Q: What does DFT-r2SCAN give for ordered ZnS0.4Se0.2Te0.4 [R3m, No. 160]?
A: The average electron effective mass is 0.15 m₀.

Q: What does PBEsol+D3(BJ) give for ZnSbI [Cmcm, No. 63]?
A: The average electron effective mass is 0.15 m₀.

Task: estimate the DFT-r2SCAN result for ordered Mg0.5Zn0.25Cd0.25S0.25Se0.75 [Cm, No. 8].
Answer: average electron effective mass 0.17 m₀

Q: What does N12 give for ordered CuAlSe0.5Te1.5 [Cm, No. 8]?
A: The average electron effective mass is 0.11 m₀.

Task: estimate the DFT-PBEsol result for RaI3Br [P1, No. 1].
Answer: average electron effective mass 1.04 m₀

Task: estimate the GLLB-SC result for CdZn2STeSe [Cm, No. 8].
Answer: average electron effective mass 0.12 m₀

Q: What does DFT-r2SCAN give for Sr2Ag2ZrSe3S2 [C2/m, No. 12]?
A: The average electron effective mass is 0.51 m₀.

Q: What does DFT-r2SCAN give for BaSrHfSe4 [Pm, No. 6]?
A: The average electron effective mass is 0.64 m₀.